Within r²SCAN+U, a (4 2 $\bar{1}$)-oriented Lu$_{2}$MoO$_{6}$ surface (C2/c) is found to have a surface energy σ of 0.88 J/m^2.
The (10$\bar{1}$4) surface plane of CrN$_{2}$ (chromium dinitride) (P6$_{3}$/mmc) (treated as non-magnetic) was studied in DFT (r2SCAN), where its surface energy σ equals 2.81 J/m^2.